Simulation summary

At the DFT (LDA) level, a free-standing 2D crystal of Pt₂Sn₂SSe₇ in Cm (2 layers) (remark: doubtful) shows an ionization energy of 5.83 eV.

According to DFT-PBEsol, MoZrTi₂C₄ in R3m has a D(E) averaged from about 0.2 eV below to about 0.2 eV above E_F of 0.285 states/eV per atom, a G_H of 192.9 GPa, a modulus of elasticity (Hill average) of 470.6 GPa, a C11 of 530.6 GPa, a C12 of 135.3 GPa and a C13 of 170.7 GPa.

According to r2SCAN+SOC, a (0 0 1) slab of AlAg₂ in C2/c (9.2 Å film) (remark: doubtful: it includes the strain energy of another functional's geometry) has a surface energy σ of 0.89 J/m^2.

According to DFT-HSE06, Al₂Ga₄AsSb₅ in C2 has a mean atomic volume of 28.0 Å3/atom.

According to DFT-r2SCAN, the (100) surface of LaVO3 in Pnma (11.0 Å film) (remark: not the ground state) has a CBM depth below vacuum of 3.21 eV.

At the DFT (LDA) level, neutral antisite magnesium on the silver sublattice in SnAgMg in F4̄3m (24-atom cell) shows a D(E) averaged from about 0.4 eV below to about 0.4 eV above E_F of 0.338 states/eV per atom.

At the r2SCAN+SOC level, a (1 0 0) slab of Cu₂YSi₂ in I4/mmm (5.9 Å film) shows a workfunction of 4.23 eV.

At the DFT-PBEsol level, a neutral Al-on-Ge antisite in Cu2Sb-type MnAlGe in P4/nmm (24-atom cell) shows a D(E) averaged from about 0.4 eV below to about 0.4 eV above E_F of 0.521 states/eV per atom, a degree of spin polarisation around E_F of -34.54 %, a total magnetic moment per cell of 14.65 μB and a largest on-site spin moment of 1.891 μB.

At the DFT-HSE06 level, a neutral zinc-site vacancy (14-fold site) in Zn₄AgAu₃ in R3̄m (32-atom cell) shows a D(E) averaged from about 0.4 eV below to about 0.4 eV above E_F of 0.212 states/eV per atom.

According to DFT-PBEsol, a (112̄0) slab of MoGe₂ in P6₂22 (8.8 Å film) has a workfunction of 4.36 eV.

At the DFT-PBEsol level, silver incorporated on the mercury sublattice in HgMg₃Se₄ in Pmn2₁ (1 in 4) (remark: doubtful: the moment doesn't fit the electron count, so bands are partly filled on this k-mesh) shows a total magnetic moment per cell of 0.794 μB and a largest on-site spin moment of 0.127 μB.

According to PET-OMat-S (machine-learned potential), a neutral Sr-on-In antisite (next to 11 In and 1 Sr) in SrIn8 in I4/mmm (27-atom cell, In-rich) has a formation energy of 0.59 eV.

According to DFT-PBEsol, a neutral palladium-site vacancy (9-fold site) in Pd₃SrSi in P4/nmm (40-atom cell, from the pure elements) has a formation energy of 1.34 eV.

At the PET-OMat-S (machine-learned potential) level, CuPdHf in I4mm shows a G_H of 57.56 GPa, a modulus of elasticity (Hill average) of 152.8 GPa, a C11 of 186.2 GPa, a C12 of 137.7 GPa, a C13 of 102.9 GPa and a C33 of 277.0 GPa.

At the DFT-PBEsol level, a thin film exposing the (110) face of ScLa₄Mg₃ (about 11 Å thick) shows a D(E) averaged from about 0.2 eV below to about 0.2 eV above E_F of 1.368 states/eV per atom.

According to SevenNet-0 (machine-learned potential), the (010) surface of Sc3CoCu2 in Cmmm (20.2 Å film) has a surface energy σ of 0.99 J/m^2.

At the PET-OMat-S (machine-learned potential) level, Zr2CoNiPd2Ge3 in Amm2 shows a Debye temperature (elastic) of 294.3 K.

According to DFT (LDA), a neutral Mg vacancy (site 2 of 2) in Mg2CdZnO4 in P4/mmm (32-atom cell) has a largest on-site spin moment of 0.000 μB.

At the MACE-MPA-0 (machine-learned potential) level, lutetium incorporated on the zirconium sublattice in ZrS in P4/nmm (1 in 16) shows a substitution energy E_sub of -0.66 eV.

At the HSEsol level, a (101̄0) slab of GaTi₂C MAX phase (13.2 Å film) shows a D(E) averaged from about 0.2 eV below to about 0.2 eV above E_F of 0.359 states/eV per atom.

At the DFT-PBEsol level, a (0 1 0) slab of Zn₂Pb₃S₂Te₃ in Cm (8.2 Å film) shows a CBM depth below vacuum of 3.85 eV.

According to DFT-HSE06, a neutral nitrogen-site vacancy (next to 3 Hf and 3 Zr) in MoZrHfN₃ in P6₃mc (48-atom cell) has a D(E) averaged from about 0.4 eV below to about 0.4 eV above E_F of 0.422 states/eV per atom.

At the DFT-r2SCAN level, the (110) surface of HoNiBi in F-43m (4.5 Å film) shows a net magnetization of 1.33 μ_B/atom.

According to DFT-PBEsol, Sb substituting for Se (site 3 of 5) in Cd3Hg2Se5 in Cm (1 in 15) has a substitution energy E_sub of 1.93 eV.

At the SevenNet-0 (machine-learned potential) level, Cu₂MnGe in Cmcm shows an E_form of 0.01 eV/atom.

At the DFT-HSE06 level, a (101̄0) slab of K₂HF in R3̄m (6.7 Å film) shows a calculated minimum direct band gap of 2.590 eV.

At the r2SCAN+rVV10 level, neutral antisite tantalum on the cobalt sublattice in CoTa in P6₃/mmc (36-atom cell) shows a D(E) averaged from about 0.4 eV below to about 0.4 eV above E_F of 1.019 states/eV per atom.

At the mBEEF level, Zn₃Rh₂Mg in P2₁/m shows a D(E) averaged from about 0.4 eV below to about 0.4 eV above E_F of 0.374 states/eV per atom.

At the r2SCAN+rVV10 level, PbTi₂Ba₃O₉ in P3̄m1 shows a calculated maximum bandgap in the neighbourhood of the Fermi energy of 2.454 eV and a calculated occupied-unoccupied gap of 2.454 eV.

According to PET-MAD-S 1.6 (machine-learned potential), a neutral iridium-site vacancy in AlIr₂TaSr in I4̄m2 (25-atom cell, from the pure elements) has a formation energy of 3.78 eV.

According to DFT-r2SCAN, magnesium incorporated on the phosphorus sublattice in a sheet of AgP₂VS₆ (1 in 4) (remark: not the ground state; doubtful: the reference from which the result counts may be unsound) has a substitution energy E_sub of 0.52 eV.

At the DFT-PBEsol level, NbSi₇N₈O₄ in P1 (far pair) shows a total magnetic moment per cell of 2 μB, a largest on-site spin moment of 0.452 μB and a pair binding energy (negative = bound) of -0.406 eV.